With BEEF-vdW on rev-vdW-DF2 geometries, we obtain for an ordered monolayer of the sulfonic acid C4H10O3S (R-SO3H → RSO3* + H*, R = butyl, H* on a surface anion) on bare m-ZrO2(-111) surface (areal density 4.51 nm⁻², 2-molecule supercell) (remark: this kind of calculation missed its lab check; such changes were mostly too negative) a work function change upon coating (vacuum level shift, no band bending) of -0.72 eV.
Calculations on an ordered monolayer of the carboxylic acid C13H23F3O2 (R-COOH → RCOO* + H*, R = 12,12,12-trifluorododecyl, H* on a surface anion) on bare m-HfO2(001) surface (areal density 3.79 nm⁻², 1-molecule supercell) with rev-vdW-DF2 (remark: this kind of calculation missed its lab check; such changes were mostly too negative; the surface may rebuild to a lower form; includes a rearrangement of the surface) yield a work function change upon coating (vacuum level shift, no band bending) of -0.74 eV.
Calculations on an ordered monolayer of the phosphonic acid C11H26NO3P (R-PO(OH)2 → RPO3H* + H*, R = 11-aminoundecyl, H* on a surface anion) on bare m-WO3(001) surface (areal density 1.84 nm⁻², 1-molecule supercell) with BEEF-vdW on rev-vdW-DF2 geometries (remark: this kind of calculation missed its lab check; such changes were mostly too negative; protons moved, so the layer isn't quite the equation's product) yield a work function change upon coating (vacuum level shift, no band bending) of -1.12 eV.
With r2SCAN+rVV10 on rev-vdW-DF2 geometries, we obtain for an ordered monolayer of the carboxylic acid C13H26O2 (R-COOH → RCOO* + ½ H2, R = dodecyl) on pristine Ni(111) (areal density 5.5 nm⁻², 2-molecule supercell) (remark: this kind of calculation missed its lab check; such changes were mostly too negative) a Φ_coated − Φ_uncoated of -1.39 eV.
With optB88-vdW on rev-vdW-DF2 geometries, we obtain for an ordered monolayer of the phosphonic acid C11H25O3P (R-PO(OH)2 → RPO3H* + ½ H2, R = undecyl) on pristine Rh(111) (areal density 4.6 nm⁻², 2-molecule supercell) (remark: this kind of calculation missed its lab check; such changes were mostly too negative; noisy by about 0.05 eV) a Φ_coated − Φ_uncoated of -1.50 eV.
Calculations on an ordered monolayer of the carboxylic acid C8H8O2 (R-COOH → RCOO* + ½ H2, R = benzyl) on pristine Cu(111) (areal density 5.21 nm⁻², 2-molecule supercell) with rev-vdW-DF2 (remark: this kind of calculation missed its lab check; such changes were mostly too negative) yield a Φ_coated − Φ_uncoated of -0.82 eV.
With rev-vdW-DF2, we obtain for an ordered monolayer of the phosphonic acid C6H7O3P (R-PO(OH)2 → RPO3H* + H*, R = phenyl, H* on a surface anion) on bare tetragonal SrTiO3(001), SrO-ended (areal density 2.2 nm⁻², 2-molecule supercell) (remark: this kind of calculation missed its lab check; such changes were mostly too negative; protons moved, so the layer isn't quite the equation's product; includes a rearrangement of the surface) a work function change upon coating (vacuum level shift, no band bending) of 1.96 eV.
Calculations on an ordered monolayer of the thiol C4H10S (R-SH → RS* + H*, R = butyl, H* on a surface anion) on bare (10-10) surface of GaN (areal density 4.06 nm⁻², 2-molecule supercell) with BEEF-vdW on rev-vdW-DF2 geometries (remark: this kind of calculation missed its lab check; such changes were mostly too negative) yield a work function change upon coating (vacuum level shift, no band bending) of -0.75 eV.
With BEEF-vdW on rev-vdW-DF2 geometries, we obtain for an ordered monolayer of the thiol C11H24S (R-SH → RS* + H*, R = undecyl, H* on a surface anion) on bare wurtzite ZnO(10-10) (4.47 molecules per nm², 3 per cell) (remark: this kind of calculation missed its lab check; such changes were mostly too negative) a work function change upon coating (vacuum level shift, no band bending) of -0.71 eV.
Calculations on an ordered monolayer of the alcohol C18H38O (R-OH → RO* + H*, R = octadecyl, H* on a surface anion) on alpha-phase Al2O3 with a clean exposed (1-102) plane (areal density 2.74 nm⁻², 2-molecule supercell) with rev-vdW-DF2 (remark: this kind of calculation missed its lab check; such changes were mostly too negative) yield a work function change upon coating (vacuum level shift, no band bending) of -0.61 eV.
With BEEF-vdW on rev-vdW-DF2 geometries, we obtain for an ordered monolayer of the carboxylic acid C7H6O2 (R-COOH → RCOO* + ½ H2, R = phenyl) on bare Ag(111) (3.47 molecules per nm², 1 per cell) (remark: this kind of calculation missed its lab check; such changes were mostly too negative) a Φ_coated − Φ_uncoated of -0.41 eV.
With BEEF-vdW on rev-vdW-DF2 geometries, we obtain for an ordered monolayer of the phosphonic acid C6H2F5O3P (R-PO(OH)2 → RPO3H* + ½ H2, R = pentafluorophenyl) on bare Pt(111) (3 molecules per nm², 1 per cell) (remark: this kind of calculation missed its lab check; such changes were mostly too negative) a Φ_coated − Φ_uncoated of -0.16 eV.
Calculations on an ordered monolayer of the alcohol C10H5F17O (R-OH → RO* + H*, R = 1H,1H,2H,2H-perfluorodecyl, H* on a surface anion) on clean rutile GeO2 (110) surface (areal density 2.24 nm⁻², 2-molecule supercell) with optB88-vdW on rev-vdW-DF2 geometries (remark: this kind of calculation missed its lab check; sensitive to the slab's thickness; such changes were mostly too negative) yield a work function change upon coating (vacuum level shift, no band bending) of -0.68 eV.
Calculations on an ordered monolayer of the phosphonic acid C12H27O3P (R-PO(OH)2 → RPO3* + H2, R = dodecyl) on bare (110) surface of NiAl (areal density 4.33 nm⁻², 1-molecule supercell) with r2SCAN+rVV10 on rev-vdW-DF2 geometries (remark: this kind of calculation missed its lab check; such changes were mostly too negative) yield a Φ_coated − Φ_uncoated of -2.20 eV.
With r2SCAN+rVV10 on rev-vdW-DF2 geometries, we obtain for an ordered monolayer of the phosphonic acid C6H6F9O3P (R-PO(OH)2 → RPO3H* + H*, R = 1H,1H,2H,2H-perfluorohexyl, H* on a surface anion) on bare AlN(10-10) (3.24 molecules per nm², 1 per cell) (remark: this kind of calculation missed its lab check; such changes were mostly too negative; protons moved, so the layer isn't quite the equation's product) a work function change upon coating (vacuum level shift, no band bending) of 2.73 eV.
With rev-vdW-DF2, we obtain for an ordered monolayer of the amine C10H6F17N (R-NH2 → RNH2*, R = 1H,1H,2H,2H-perfluorodecyl) on bare Re(0001) (3.05 molecules per nm², 1 per cell) (remark: this kind of calculation missed its lab check; such changes were mostly too negative) a Φ_coated − Φ_uncoated of -1.76 eV.
With rev-vdW-DF2, we obtain for an ordered monolayer of the carboxylic acid C12H24O2 (R-COOH → RCOO* + ½ H2, R = undecyl) on pristine W(110) (areal density 4.04 nm⁻², 2-molecule supercell) (remark: this kind of calculation missed its lab check; such changes were mostly too negative; a carboxylate has bent over, and binds through its carbon too) a Φ_coated − Φ_uncoated of -1.54 eV.
Calculations on an ordered monolayer of the amine C18H39N (R-NH2 → RNH2*, R = octadecyl) on pristine Pd(111) (areal density 4.36 nm⁻², 2-molecule supercell) with optB88-vdW on rev-vdW-DF2 geometries (remark: this kind of calculation missed its lab check; r2SCAN+rVV10's magnetism here may be an artefact; such changes were mostly too negative; noisy by about 0.05 eV) yield a Φ_coated − Φ_uncoated of -2.97 eV.
Calculations on an ordered monolayer of the aminosilane C12H29NSi (O-H* + R-SiMe2(NMe2) → O-SiMe2R* + HNMe2, R = octyl) on α-quartz SiO2(10-10) with 7.6 vicinal silanols per nm² (areal density 2.55 nm⁻², 2-molecule supercell) with r2SCAN+rVV10 on rev-vdW-DF2 geometries (remark: this kind of calculation missed its lab check; such changes were mostly too negative) yield a work function change upon coating (vacuum level shift, no band bending) of -1.09 eV.
Calculations on an ordered monolayer of the alkyne C20H38 (C-H* + R-C≡CH → C-CH=CHR*, R = octadecyl) on H-capped diamond(111), each top C atom bonded to exactly one H (areal density 5.21 nm⁻², 2-molecule supercell) with optB88-vdW on rev-vdW-DF2 geometries (remark: this kind of calculation missed its lab check; such changes were mostly too negative) yield a work function change upon coating (vacuum level shift, no band bending) of -0.37 eV.
With optB88-vdW on rev-vdW-DF2 geometries, we obtain for an ordered monolayer of the alkyne C20H38 (Ge-H* + R-C≡CH → Ge-CH=CHR*, R = octadecyl) on Ge(111):H (1 H per topmost Ge) (areal density 4.81 nm⁻², 2-molecule supercell) (remark: this kind of calculation missed its lab check; such changes were mostly too negative) a work function change upon coating (vacuum level shift, no band bending) of -1.09 eV.
Calculations on an ordered monolayer of the thiol C18H38S (R-SH → RS* + ½ H2, R = octadecyl) on bare WC(0001), ending in W (areal density 3.9 nm⁻², 2-molecule supercell) with optB88-vdW on rev-vdW-DF2 geometries (remark: this kind of calculation missed its lab check; such changes were mostly too negative; noisy by about 0.05 eV) yield a Φ_coated − Φ_uncoated of -2.13 eV.
With BEEF-vdW on rev-vdW-DF2 geometries, we obtain for an ordered monolayer of the sulfonic acid C8H18O3S (R-SO3H → RSO3* + H*, R = octyl, H* on a surface anion) on β-Ga2O3, clean (010) surface (areal density 2.91 nm⁻², 2-molecule supercell) (remark: this kind of calculation missed its lab check; such changes were mostly too negative) a work function change upon coating (vacuum level shift, no band bending) of -0.43 eV.
With BEEF-vdW on rev-vdW-DF2 geometries, we obtain for an ordered monolayer of the thiol C8H18S (R-SH → RS* + H*, R = octyl, H* on a surface anion) on bare MgO(100) (3.25 molecules per nm², 2 per cell) (remark: this kind of calculation missed its lab check; such changes were mostly too negative; protons moved, so the layer isn't quite the equation's product) a work function change upon coating (vacuum level shift, no band bending) of 0.91 eV.
Calculations on an ordered monolayer of the alkyne C10H18 (R-C≡CH → RCC* + ½ H2, R = octyl) on pristine Al(111) (areal density 4.15 nm⁻², 2-molecule supercell) with r2SCAN+rVV10 on rev-vdW-DF2 geometries (remark: this kind of calculation missed its lab check; such changes were mostly too negative; a thicker slab binds a little more weakly) yield a Φ_coated − Φ_uncoated of -1.33 eV.
Calculations on an ordered monolayer of the phosphonic acid C11H26NO3P (R-PO(OH)2 → RPO3H* + ½ H2, R = 11-aminoundecyl) on bare (100) surface of TiN (areal density 3.2 nm⁻², 2-molecule supercell) with optB88-vdW on rev-vdW-DF2 geometries (remark: this kind of calculation missed its lab check; such changes were mostly too negative; noisy by about 0.05 eV) yield a Φ_coated − Φ_uncoated of -0.32 eV.
With rev-vdW-DF2, we obtain for an ordered monolayer of the amine C4H11N (R-NH2 → RNH2*, R = butyl) on bare Ir(111) (5.24 molecules per nm², 1 per cell) (remark: this kind of calculation missed its lab check; such changes were mostly too negative) a Φ_coated − Φ_uncoated of -3.65 eV.
Calculations on an ordered monolayer of the amine C8H19N (R-NH2 → RNH2*, R = octyl) on β-Mo2N, clean (001) surface (areal density 3.69 nm⁻², 2-molecule supercell) with r2SCAN+rVV10 on rev-vdW-DF2 geometries (remark: this kind of calculation missed its lab check; r2SCAN+rVV10's magnetism here may be an artefact; such changes were mostly too negative) yield a Φ_coated − Φ_uncoated of -2.12 eV.
With r2SCAN+rVV10 on rev-vdW-DF2 geometries, we obtain for an ordered monolayer of the carboxylic acid C11H5F17O2 (R-COOH → RCOO* + ½ H2, R = 1H,1H,2H,2H-perfluorodecyl) on bare (100) surface of ZrN (areal density 3.82 nm⁻², 2-molecule supercell) (remark: this kind of calculation missed its lab check; such changes were mostly too negative) a Φ_coated − Φ_uncoated of 2.24 eV.
With r2SCAN+rVV10 on rev-vdW-DF2 geometries, we obtain for an ordered monolayer of the alcohol C8H18O (R-OH → RO* + H*, R = octyl, H* on a surface anion) on clean rutile SnO2 (110) surface (areal density 3.11 nm⁻², 2-molecule supercell) (remark: this kind of calculation missed its lab check; sensitive to the slab's thickness; such changes were mostly too negative) a work function change upon coating (vacuum level shift, no band bending) of -1.25 eV.
With r2SCAN+rVV10 on rev-vdW-DF2 geometries, we obtain for an ordered monolayer of the amine C10H6F17N (R-NH2 → RNH2*, R = 1H,1H,2H,2H-perfluorodecyl) on clean rutile TiO2 (110) surface (areal density 2.61 nm⁻², 1-molecule supercell) (remark: this kind of calculation missed its lab check; sensitive to the slab's thickness; such changes were mostly too negative) a work function change upon coating (vacuum level shift, no band bending) of -0.66 eV.
Calculations on an ordered monolayer of the thiol C10H5F17S (R-SH → RS* + ½ H2, R = 1H,1H,2H,2H-perfluorodecyl) on uncoated θ-TaN(0001) whose outermost layer is Ta (areal density 3.84 nm⁻², 2-molecule supercell) with optB88-vdW on rev-vdW-DF2 geometries (remark: this kind of calculation missed its lab check; such changes were mostly too negative; noisy by about 0.05 eV) yield a Φ_coated − Φ_uncoated of -0.13 eV.